| Crystal | Symmetry | Case | Method | Remark | Substitution energy [eV] |
|---|---|---|---|---|---|
| Ge<sub>3</sub>Si<sub>4</sub> | Imm2 | B replacing Si (BSi) (site 6 of 8), 1 of 16 replaced | DFT (PBEsol) | - | 0.85 |
| Ga<sub>5</sub>Al<sub>3</sub>Se<sub>8</sub> | P3m1 | Sn replacing Al (SnAl) (site 3 of 3), 1 of 9 replaced | DFT-LDA | doubtful: it includes the strain energy of another functional's geometry | 1.96 |